Calculated properties

We ran DFT-r2SCAN on the 197Au Mössbauer spectrum of Zr2Pd2AgAuIn2 in P-4m2 and found that its quadrupolar splitting for Au is -0.01 mm/s. When amorphous Mo63Zr10B27 (at.%) is calculated with DFT-r2SCAN (remark: a learned potential made the glass; the density missed its lab check), the mean coordination by solid-angle shells is 11.897 and the mean bond length by solid-angle shells is 2.727 Å.